InGaZnO4 in a low-density amorphous state at 4.75 g/cm³, O atom (bonded to 1 In and 2 Ga at 1.83 to 2.22 Å), defect-free, quenched sample 7 / HSE06 on r2SCAN geometries (remark: such values missed their lab check; a learned potential made the glass) / quadrupole coupling C_Q of ¹⁷O: 4.03 MHz